r²SCAN predicts that orthorhombic WCo$_{2}$Rh [No. 63] has an absolute value of the spin moment μ$_{S}$ at the Co site (SOC included) of 1.32 μ_B.
r²SCAN gives LaTiTa3O11 [C2] a hole eff. mass (b direction) of 1.6 m_0, a hole effective mass m$_{h}$* at 6° from [100] of 6.9 m_0 and a hole mass 6° off the ab-plane normal of 41 m_0.
r²SCAN gives monoclinic MnCo$_{4}$Sn$_{6}$ [No. 8] a DOS at the Fermi level of 0.43 per eV per atom.
r²SCAN gives Ti2NbMo3 [Imma] a small-sphere absorption in water over the 400–700 nm range of 13 μm²/μm³ and a small-sphere absorption in water over the 700–1350 nm range of 3.9 μm²/μm³.
r²SCAN gives hexagonal Y$_{3}$Ir$_{2}$PtSn$_{3}$ [No. 189] a spectral position of the reflectivity minimum of 490 nm and a dip reflectance of 45 %.
r²SCAN gives cubic TiFeIrAl [No. 216] a rate of change of the band gap with pressure of 3.9 meV/GPa, a theoretical derivative of the band gap with respect to ln V of -0.91 eV, a theoretical hydrostatic deformation potential of the lowest direct gap (dE/d ln V) of -1.03 eV and a hydrostatic bulk modulus of 230 GPa.
r²SCAN predicts that tetragonal Cs$_{2}$Al$_{2}$GeSi [No. 99] has a hyperbolic window width of 0.28 eV and a mean ε2 over 800–2500 nm (interband only, no Drude term) of 3.6.
r2SCAN+SOC predicts that monoclinic NaCrHfS$_{4}$ [No. 10] has a MAE density of 0.0048 MJ/m³ and a magnetic anisotropy ΔE of 0.0045 meV per magnetic atom.
r²SCAN predicts that tetragonal Hf$_{2}$CoRh [No. 123] has a volume of 16.6 Å³ per atom.
r2SCAN+rVV10 gives NaLiY2Te4 [P2/m] a theoretical electronic band gap of 1.39 eV.
r²SCAN predicts that rhombohedral KVSe$_{2}$ [No. 166] has a mean Bader basin volume V$_{Bader}$ of K of 20.7 Å^3, a mean Bader basin volume V$_{Bader}$ of V of 11.1 Å^3 and a mean Bader basin volume V$_{Bader}$ of Se of 32.0 Å^3.
r²SCAN predicts that orthorhombic Sr$_{2}$MgPd$_{2}$Zn [No. 72] has a magnitude of the Mg quadrupole coupling constant of 1.47 MHz, a highest nuclear quadrupole resonance frequency of magnesium of 0.399 MHz, a principal EFG component V$_{zz}$ at the Pd site of -4.17 ×10²¹ V/m², a Pd quadrupolar asymmetry parameter η$_{Q}$ of 0.46, a magnitude of the Pd quadrupole coupling constant of 66.5 MHz and a highest nuclear quadrupole resonance frequency of palladium of 19.2 MHz.
HSE predicts that trigonal BaPdV$_{2}$O$_{8}$ [No. 147] has a theoretical electronic band gap of 3.34 eV.
r²SCAN predicts that the 237Np Mössbauer resonance in monoclinic RbNpSn$_{2}$Br$_{8}$ [No. 10] has a Np isomer shift relative to NpAl$_{2}$ of 29 mm/s.
r2SCAN+rVV10 shifted to the HSE06 gap predicts that orthorhombic CuAuAl$_{2}$Te$_{4}$ [No. 31] has a theoretical absorption threshold measured from the band-gap energy of 0.33 eV, a threshold energy for direct absorption of 10 per micrometer of 2.75 eV, a direct absorption coefficient at 589 nm of 3.3 per μm and a η$_{max}$ of an ideal 0.5 μm thick solar cell (direct transitions only) of 24.7 %.
r²SCAN gives rhombohedral BaAu$_{5}$ [No. 155] an Im ε$_{inter}$ at ħω = 3 eV of 7.5 and an Im ε$_{inter}$ at ħω = 5 eV of 6.2.
HSE gives monoclinic Rb$_{2}$Tl$_{3}$NpO$_{6}$ [No. 12] a theoretical min. direct gap of 2.27 eV, a theoretical E$_{g}$ (with SOC) of 2.04 eV and a theoretical direct band gap with SOC of 2.04 eV.
r²SCAN predicts that orthorhombic Pd$_{3}$S [No. 63] has an Im ε$_{inter}$ at ħω = 3 eV of 11 and an Im ε$_{inter}$ at ħω = 5 eV of 5.9.
r²SCAN gives orthorhombic PdCu$_{5}$Al$_{2}$ [No. 55] a Pd 4d PDOS per atom integrated over occupied states of 9.4, a barycentre of the filled part of the Pd 4d band referenced to the Fermi energy of -3.92 eV, a Cu 3d PDOS per atom integrated over occupied states of 9.7, a barycentre of the filled part of the Cu 3d band referenced to the Fermi energy of -3.42 eV, an Al 3p PDOS per atom integrated over occupied states of 2.6 and a barycentre of the filled part of the Al 3p band referenced to the Fermi energy of -4.19 eV.
r2SCAN+rVV10 gives monoclinic Ba$_{2}$TeSe$_{4}$ [No. 11] a ρ$_{calc}$ of 5.34 g cm⁻³.
r²SCAN predicts that TiNb15 [Pm-3m] has a volume of 18.0 Å³ per atom.
r²SCAN gives orthorhombic BaAuGe$_{2}$ [No. 63] an elastic stiffness constant C$_{44}$ of 39.0 GPa, an elastic stiffness constant C$_{55}$ of 32.6 GPa and an elastic stiffness constant C$_{66}$ of 38.6 GPa.
r²SCAN predicts that Ir2TaAl [P4/mmm] has a theoretical E$_{g}$ (with SOC) of 0.00 eV.
r²SCAN gives tetragonal Mg$_{5}$Zn$_{4}$Sn [No. 123] a mean Bader basin volume V$_{Bader}$ of Mg of 6.7 Å^3, a mean Bader basin volume V$_{Bader}$ of Zn of 29.1 Å^3 and a mean Bader basin volume V$_{Bader}$ of Sn of 36.5 Å^3.